According to DFT (r2SCAN), the (010) face of orthorhombic Cu₂ZnSiSe₂S₂ in Fmm2 (outermost layer a half layer of Cu, subsurface Se) has an outward displacement of the outermost Cu atoms relative to the slab centre of -0.70 Å.
According to r2SCAN+U, the (0001) face of rhombohedral FeCrO₃ in R3̄ (outermost layer Fe, subsurface 3 O) has an outward displacement of the outermost Fe atoms relative to the slab centre of -0.51 Å.
According to DFT (r2SCAN), the (101̄1) face of rhombohedral Sc₂GeS in R3̄m (outermost layer a half layer of S, subsurface Sc) has an outward displacement of the outermost S atoms relative to the slab centre of -0.08 Å.
According to r2SCAN+rVV10, the (101̄0) face of hexagonal CdS in P6₃mc (outermost layer CdS, subsurface CdS) has an outward displacement of the outermost S atoms relative to the slab centre of 0.25 Å.